First-principles data

Sn₃Te₄ in R3̄m, #166 | r2SCAN+rVV10 | shear modulus G 10.2 GPa | E-modulus 27.7 GPa | negative ratio of transverse to axial strain 0.36 | ρ 6.44 g cm⁻³ | incompressibility K 31.5 GPa | universal anisotropy 0.38
marcasite LiO₂ in Pnnm, #58 | r²SCAN | shear modulus G 38.3 GPa | E-modulus 93.0 GPa | negative ratio of transverse to axial strain 0.21 | ρ 2.41 g cm⁻³ | incompressibility K 49.7 GPa | universal anisotropy 1.0
tetragonal Cr₂B | r²SCAN | shear modulus G 205 GPa | E-modulus 505 GPa | negative ratio of transverse to axial strain 0.23 | ρ 6.88 g cm⁻³ | incompressibility K 314 GPa | universal anisotropy 0.09 [experiment: density 6.53 g/cm³ (CuAl2 type, theoretical (X-ray) density)]
CaV₂O₄ in P2₁/m, #11 | r2SCAN+U | shear modulus G 66.6 GPa | E-modulus 171 GPa | negative ratio of transverse to axial strain 0.28 | ρ 4.08 g cm⁻³ | incompressibility K 132 GPa | universal anisotropy 0.83
Sr₄AuZn in P4/mmm, #123 | r²SCAN | shear modulus G 11.9 GPa | E-modulus 30.4 GPa | negative ratio of transverse to axial strain 0.27 | ρ 4.64 g cm⁻³ | incompressibility K 22.1 GPa | universal anisotropy 0.18
Cs2PdI2Cl4 in I4/mmm | r2SCAN+rVV10 | shear modulus G 10.8 GPa | E-modulus 27.5 GPa | negative ratio of transverse to axial strain 0.27 | ρ 4.43 g cm⁻³ | incompressibility K 19.9 GPa | universal anisotropy 1.9
K₂(OH)Br in P2₁/m, #11 | r²SCAN | shear modulus G 9.7 GPa | E-modulus 24.7 GPa | negative ratio of transverse to axial strain 0.28 | ρ 2.54 g cm⁻³ | incompressibility K 18.6 GPa | universal anisotropy 1.3
C14H14CdN2O5 in P-1 | r2SCAN+rVV10 | shear modulus G 7.8 GPa | E-modulus 20.5 GPa | negative ratio of transverse to axial strain 0.32 | ρ 1.98 g cm⁻³ | incompressibility K 14.0 GPa | universal anisotropy 8.1
h-ErMnO₃ | r2SCAN+U | shear modulus G 80.2 GPa | E-modulus 209 GPa | negative ratio of transverse to axial strain 0.30 | ρ 7.39 g cm⁻³ | incompressibility K 171 GPa | universal anisotropy 0.40 [experiment: density 7.2 g/cm³ (hexagonal, pycnometry)]
4H-SnS₂ in P6₃mc, #186 | r2SCAN+rVV10 | shear modulus G 23.0 GPa | E-modulus 56.8 GPa | negative ratio of transverse to axial strain 0.23 | ρ 4.38 g cm⁻³ | incompressibility K 25.1 GPa | universal anisotropy 5.1 [experiment: SnS2 (P-3m1): density 4.5 g/cm³ (288 to 298 K); SnS2 (berndtite, P-3m1): bulk modulus 29 GPa (single crystal, linear P-V fit to 5 GPa, static compression)]
PtCuAu in I4mm | r²SCAN | shear modulus G 48.1 GPa | E-modulus 133 GPa | negative ratio of transverse to axial strain 0.38 | ρ 17.1 g cm⁻³ | incompressibility K 192 GPa | universal anisotropy 1.4
TiPd₂Pt in P4/mmm, #123 | r²SCAN | shear modulus G 105 GPa | E-modulus 271 GPa | negative ratio of transverse to axial strain 0.29 | ρ 12.7 g cm⁻³ | incompressibility K 219 GPa | universal anisotropy 0.37
InV₃O₈ in P1, #1 | r2SCAN+U | shear modulus G 45.3 GPa | E-modulus 123 GPa | negative ratio of transverse to axial strain 0.35 | ρ 4.41 g cm⁻³ | incompressibility K 136 GPa | universal anisotropy 0.29
Pd4CuAg in P4/mmm | r²SCAN | shear modulus G 51.3 GPa | E-modulus 139 GPa | negative ratio of transverse to axial strain 0.36 | ρ 11.2 g cm⁻³ | incompressibility K 165 GPa | universal anisotropy 1.5
Rh₅Sn in Cmmm, #65 | r²SCAN | shear modulus G 102 GPa | E-modulus 268 GPa | negative ratio of transverse to axial strain 0.31 | ρ 12 g cm⁻³ | incompressibility K 240 GPa | universal anisotropy 0.37
RbBaNbS₄ in P2₁/m, #11 | r2SCAN+rVV10 | shear modulus G 8.1 GPa | E-modulus 21.3 GPa | negative ratio of transverse to axial strain 0.31 | ρ 3.43 g cm⁻³ | incompressibility K 17.5 GPa | universal anisotropy 2.5
Sr₂GaGeAs in P2₁/m, #11 | r2SCAN+rVV10 | shear modulus G 20.6 GPa | E-modulus 52.3 GPa | negative ratio of transverse to axial strain 0.27 | ρ 4.49 g cm⁻³ | incompressibility K 36.7 GPa | universal anisotropy 0.77
SrAg₂Ge₂ in I4/mmm, #139 | r²SCAN | shear modulus G 35.6 GPa | E-modulus 91.1 GPa | negative ratio of transverse to axial strain 0.28 | ρ 6.93 g cm⁻³ | incompressibility K 68.6 GPa | universal anisotropy 0.33
BaSrMgRh in R3m | r2SCAN+rVV10 | shear modulus G 5.0 GPa | E-modulus 13.9 GPa | negative ratio of transverse to axial strain 0.38 | ρ 4.03 g cm⁻³ | incompressibility K 17.6 GPa | universal anisotropy 2.2
ZrPd₂Au in I4/mmm, #139 | r²SCAN | shear modulus G 69.6 GPa | E-modulus 185 GPa | negative ratio of transverse to axial strain 0.33 | ρ 12.4 g cm⁻³ | incompressibility K 179 GPa | universal anisotropy 0.51
MgCrTeO₆ in P3̄1c, #163 | r²SCAN | shear modulus G 109 GPa | E-modulus 274 GPa | negative ratio of transverse to axial strain 0.25 | ρ 5.43 g cm⁻³ | incompressibility K 185 GPa | universal anisotropy 0.44
CrP₂ in C2/m, #12 | r²SCAN | shear modulus G 146 GPa | E-modulus 345 GPa | negative ratio of transverse to axial strain 0.18 | ρ 5.04 g cm⁻³ | incompressibility K 178 GPa | universal anisotropy 0.14
SrMgGaAl2 in Imm2 | r²SCAN | shear modulus G 44.4 GPa | E-modulus 104 GPa | negative ratio of transverse to axial strain 0.17 | ρ 3.43 g cm⁻³ | incompressibility K 52.9 GPa | universal anisotropy 0.11
stannite Cu₂CdGeSe₄ | r²SCAN | shear modulus G 24.9 GPa | E-modulus 66.3 GPa | negative ratio of transverse to axial strain 0.33 | ρ 5.65 g cm⁻³ | incompressibility K 64.0 GPa | universal anisotropy 0.92 [experiment: density 5.707 g/cm³ (stannite, 300 K, X-ray)]
LuB₄ in P4/mbm, #127 | r²SCAN | shear modulus G 133 GPa | E-modulus 322 GPa | negative ratio of transverse to axial strain 0.21 | ρ 7.43 g cm⁻³ | incompressibility K 187 GPa | universal anisotropy 0.82 [experiment: density 7.37 g/cm³ (X-ray lattice parameters)]
orthorhombic BaNi₂P₄ | r²SCAN | shear modulus G 55.2 GPa | E-modulus 141 GPa | negative ratio of transverse to axial strain 0.28 | ρ 5.12 g cm⁻³ | incompressibility K 107 GPa | universal anisotropy 0.33
Cs₂NaAsO₄ in P2₁/m, #11 | r²SCAN | shear modulus G 16.8 GPa | E-modulus 43.6 GPa | negative ratio of transverse to axial strain 0.30 | ρ 4.60 g cm⁻³ | incompressibility K 36.3 GPa | universal anisotropy 1.2
SrSi₇N₁₀ in Pc, #7 | r²SCAN | shear modulus G 104 GPa | E-modulus 257 GPa | negative ratio of transverse to axial strain 0.24 | ρ 3.32 g cm⁻³ | incompressibility K 164 GPa | universal anisotropy 0.20
Ba2CoMnAl2F14 in C2/c | r2SCAN+U | shear modulus G 32.3 GPa | E-modulus 85.0 GPa | negative ratio of transverse to axial strain 0.32 | ρ 4.64 g cm⁻³ | incompressibility K 76.2 GPa | universal anisotropy 0.33
Ag2Bi2Al2S3Cl8 in P-62c | r2SCAN+rVV10 | shear modulus G 8.9 GPa | E-modulus 23.8 GPa | negative ratio of transverse to axial strain 0.34 | ρ 3.91 g cm⁻³ | incompressibility K 24.0 GPa | universal anisotropy 0.90
HfNb₃ in Immm, #71 | r²SCAN | shear modulus G 41.1 GPa | E-modulus 113 GPa | negative ratio of transverse to axial strain 0.38 | ρ 10 g cm⁻³ | incompressibility K 151 GPa | universal anisotropy 0.43
Sr3Al2TiO9 in P-3m1 | r²SCAN | shear modulus G 92.7 GPa | E-modulus 236 GPa | negative ratio of transverse to axial strain 0.27 | ρ 4.99 g cm⁻³ | incompressibility K 173 GPa | universal anisotropy 0.01